[DFT-LDA] Ti7Bi in I4/mmm, No. 139, (110)-plane biaxial strain: +3%, cell clamped out of plane (remark: doubtful: the average over energy may be far from the value at the Fermi level itself, and can even change the other way): D(E) averaged from about 0.2 eV below to about 0.2 eV above EF = 1.420 states/eV per atom
[WC] Li4Zn3 in R-3m, started as C2/m: D(E) averaged from about 0.2 eV below to about 0.2 eV above EF = 0.321 states/eV per atom, total energy with respect to the I4/mmm structure = -63.27 meV/atom
[PBEsol+SOC] Fe3CoMnNi in P4mm, No. 99: D(E) averaged from about 0.2 eV below to about 0.2 eV above EF = 1.350 states/eV per atom, highest spin moment of any atom = 2.679 μ_B, maximum absolute m_orb over all atomic sites = 0.065 μ_B
[optPBE-vdW] BaLa2O2 in I4/mmm, No. 139, +1% (110) biaxial strain: D(E) averaged from about 0.2 eV below to about 0.2 eV above EF = 1.054 states/eV per atom, E_strained − E_unstrained = 1.027 meV/atom, average in-plane stress (tensile positive) = 0.575 GPa
[r²SCAN+rVV10] YbCo2Ga2 in I4/mmm, No. 139, -3% (001) biaxial strain (remark: doubtful: the average over energy may be far from the value at the Fermi level itself, and can even change the other way): D(E) averaged from about 0.2 eV below to about 0.2 eV above EF = 1.724 states/eV per atom
[SCAN+rVV10] WPBi in I4/mmm: D(E) averaged from about 0.2 eV below to about 0.2 eV above EF = 0.476 states/eV per atom
[optPBE-vdW] MoCr4Ga in F-43m: D(E) averaged from about 0.2 eV below to about 0.2 eV above EF = 0.681 states/eV per atom
[r2SCAN meta-GGA] Ta3W3Mo2 in Cmm2, No. 35: D(E) averaged from about 0.2 eV below to about 0.2 eV above EF = 0.599 states/eV per atom
[r2SCAN meta-GGA] Gd2Co2B3C in P1, No. 1, pressurized to 3 GPa: D(E) averaged from about 0.2 eV below to about 0.2 eV above EF = 0.417 states/eV per atom, spin polarisation in the vicinity of the Fermi level = 18.54 %, highest spin moment of any atom = 7.023 μ_B
[DFT-LDA] Mn2MoN in R3m, No. 160: D(E) averaged from about 0.2 eV below to about 0.2 eV above EF = 1.138 states/eV per atom, ⟨vF⟩ = 2.312 10⁵ m/s, spin polarisation in the vicinity of the Fermi level = -4.42 %, highest spin moment of any atom = 0.622 μ_B
[BLYP] Cu2Ag6In in Immm, No. 71: D(E) averaged from about 0.2 eV below to about 0.2 eV above EF = 0.302 states/eV per atom
[r2SCAN meta-GGA] α-WB, +1% (110) biaxial strain: D(E) averaged from about 0.2 eV below to about 0.2 eV above EF = 0.288 states/eV per atom, E_strained − E_unstrained = 4.738 meV/atom, average in-plane stress (tensile positive) = 7.279 GPa
[HSE06+D3(BJ)] TiSnTaTe6 in P3m1, No. 156: D(E) averaged from about 0.2 eV below to about 0.2 eV above EF = 0.412 states/eV per atom
[TASK] CrAsS4 in C2/m, started as C2/m (form 2): D(E) averaged from about 0.2 eV below to about 0.2 eV above EF = 0.261 states/eV per atom, spin polarisation in the vicinity of the Fermi level = 58.09 %, highest spin moment of any atom = 3.083 μ_B
[r2SCAN meta-GGA] FePdS2 in P-6m2, at 16 GPa: D(E) averaged from about 0.2 eV below to about 0.2 eV above EF = 0.532 states/eV per atom, ⟨vF⟩ = 3.907 10⁵ m/s
[r2SCAN meta-GGA] D019 WIr3, (11-20)-plane biaxial strain: +1.6%, cell clamped out of plane: D(E) averaged from about 0.2 eV below to about 0.2 eV above EF = 0.547 states/eV per atom, E_strained − E_unstrained = 20.38 meV/atom, average in-plane stress (tensile positive) = 13.53 GPa
[SCAN+rVV10] Ti2Fe2Ir2SnAl in P-4m2, -1% uniaxial strain along [110]: D(E) averaged from about 0.2 eV below to about 0.2 eV above EF = 0.276 states/eV per atom, spin polarisation in the vicinity of the Fermi level = 95.81 %, highest spin moment of any atom = 0.913 μ_B
[HSE06 hybrid DFT] Cr6InP in Pm-3, No. 200, using the Cr6AlP cell parameters: D(E) averaged from about 0.2 eV below to about 0.2 eV above EF = 0.517 states/eV per atom, Hill shear modulus = 137.9 GPa, Hill Young's modulus EH = 361.2 GPa, single-crystal elastic constant C11 = 515.8 GPa, single-crystal elastic constant C12 = 215.7 GPa, single-crystal elastic constant C44 = 130.4 GPa
[DFT (PBEsol)] La2Sc4As2S in Cm, No. 8, (001)-plane biaxial strain: -2.4%, cell clamped out of plane: D(E) averaged from about 0.2 eV below to about 0.2 eV above EF = 0.896 states/eV per atom, E_strained − E_unstrained = 12.62 meV/atom, average in-plane stress (tensile positive) = -3.879 GPa
[HSE03] BaAg2 in P6/mmm, No. 191: D(E) averaged from about 0.2 eV below to about 0.2 eV above EF = 0.330 states/eV per atom, ⟨vF⟩ = 7.559 10⁵ m/s
[r²SCAN+SOC] Hf2ReS3Se3 in Cm, No. 8: D(E) averaged from about 0.2 eV below to about 0.2 eV above EF = 0.181 states/eV per atom
[DFT (PBEsol)] Sc3Zn4 in I4/mmm, No. 139: D(E) averaged from about 0.2 eV below to about 0.2 eV above EF = 0.870 states/eV per atom, Hill shear modulus = 46.85 GPa, Hill Young's modulus EH = 117.4 GPa, single-crystal elastic constant C11 = 116.3 GPa, single-crystal elastic constant C12 = 48.19 GPa, single-crystal elastic constant C13 = 65.82 GPa
[DFT-LDA] Fe5GaPb2 in I4/mmm, No. 139: D(E) averaged from about 0.2 eV below to about 0.2 eV above EF = 0.891 states/eV per atom, spin polarisation in the vicinity of the Fermi level = -54.44 %, highest spin moment of any atom = 2.546 μ_B
[HSE06 hybrid DFT] NpNi2Ge2 in I4/mmm, No. 139 (remark: not the ground state): D(E) averaged from about 0.2 eV below to about 0.2 eV above EF = 0.470 states/eV per atom, spin polarisation in the vicinity of the Fermi level = 1.04 %, highest spin moment of any atom = 3.313 μ_B